{"formula": "NiAs-type NiBi", "sg": "P6₃/mmc, hexagonal", "xc": "PBEsol", "average volume per atom [Å³/atom]": 18.9}